Compound	Symmetry	Case	Theory	Remark	Result	observed
MgRhCuZn	#47	-	DFT-r2SCAN	-	lattice constant a 3.542 Å; lattice constant b 3.927 Å; lattice constant c 3.935 Å; density 7.771 g/cm³; mean distance to the nearest neighbour 2.644 Å	-
Cs2VI3F	Immm	-	PET-OMat-S (machine-learned potential)	-	volume 38.7 Å³ per atom	-
RuIn$_3$	#136	-2.4% (110) biaxial strain	DFT-PBEsol	-	lowest optical phonon at the zone centre (negative if imaginary) 50.01 cm⁻¹	-
Ba4SSe3	Cmmm	-2.4% biaxial strain in the (100) plane	r²SCAN+SOC	-	energy relative to the unstrained cell 10.38 meV/atom; mean in-plane stress, positive in tension -1.998 GPa	-
CaCe2ZrO6	R-3	-	DFT-HSE06	doubtful	calculated band gap 3.25 eV	-
ScCoC$_2$	#38	-	DFT-HSE06	-	density of states within about 0.2 eV of the Fermi level 0.182 states/eV per atom; mean Fermi velocity 4.511 10⁵ m/s	-
TiRh$_7$	#225	-	optB88-vdW	-	density of states within about 0.2 eV of the Fermi level 0.913 states/eV per atom	-
AgLaCu	#129	-	DFT-HSE06	-	calculated band gap 0.00 eV	-
trigonal BaSi2	P-3m1	-	DFT-PBEsol	-	density of states within about 0.2 eV of the Fermi level 0.380 states/eV per atom; mean Fermi velocity 5.868 10⁵ m/s	-
La$_2$PdGe	#38	-	DFT-r2SCAN	-	density 7.077 g/cm³; mean distance to the nearest neighbour 2.986 Å; lattice constant a 4.435 Å; lattice constant b 4.216 Å; lattice constant c 11.47 Å; mean distance from the La site to its 13 nearest neighbours 3.541 Å	-
CoSb$_3$	#204	-	DFT-r2SCAN	-	lowest optical phonon at the zone centre (negative if imaginary) 81.94 cm⁻¹; mean lattice thermal conductivity at 300 K 12.46 W/(m K); mean lattice thermal conductivity at 300 K with a single isotope of each element 12.59 W/(m K)	thermal conductivity = 10 W/(m K) (skutterudite)
Rb$_2$HfCl$_2$I$_4$	#12	+1% strain applied along the [100] axis	vdW-DF-cx	-	calculated smallest direct gap 2.251 eV	-
A15 Mo$_3$Si	#223	at the lattice parameters of Ti$_3$Si	DFT-r2SCAN	-	lowest optical phonon at the zone centre (negative if imaginary) 132.4 cm⁻¹	-
SnZrI$_5$Cl	#1	-	PET-OMAD-S (machine-learned potential)	-	formation energy -1.00 eV per atom	-
Hg4LaCd	P4/mmm	on the lattice of Mg4LaCd	DFT-PBEsol	-	calculated band gap 0.00 eV	-
Hf3GeO8	Pmmm	-	DFT-HSE06	-	lowest optical phonon at the zone centre (negative if imaginary) 58.43 cm⁻¹	-
ordered Mn$_3$In$_{0.5}$Ga$_{0.5}$C	#225	-2% strain applied along the [001] axis	HISS	-	net magnetic moment 2.40 μB per atom	-
PtNiS$_4$	#12	-	rVV10	-	density of states within about 0.2 eV of the Fermi level 0.335 states/eV per atom; shear modulus (Hill average) 33.38 GPa; Young's modulus (Hill average) 83.98 GPa; Poisson's ratio (Hill average) 0.258	-
MgCd$_5$S$_6$	#146	at the lattice parameters of MgCd$_5$Se$_6$	DFT-HSE06	-	calculated band gap 2.13 eV	-
BaNi2Si	Pmmn	-	optB88-vdW	-	formation energy -0.49 eV per atom	-
MnGa$_2$S$_2$Se$_2$	#1	-	DFT-r2SCAN	-	formation energy -0.87 eV per atom	-
La$_2$Cu$_2$In	#71	-	vdW-DF3-opt1	doubtful: it includes the strain energy of another functional's geometry	formation energy -0.33 eV per atom	-
MoPt	#187	-	DFT-r2SCAN	-	lowest optical phonon at the zone centre (negative if imaginary) 147.3 cm⁻¹; resistivity from phonons at 300 K (in the basal plane) 10.61 μΩ cm; resistivity from phonons at 300 K (along c) 14.43 μΩ cm; electron-phonon coupling constant λ 0.714; electrons' mean free path at 300 K 7.002 nm	-
Ti2ZnSn	P4/mmm	-	DFT (LDA)	-	volume 16.3 Å³ per atom	-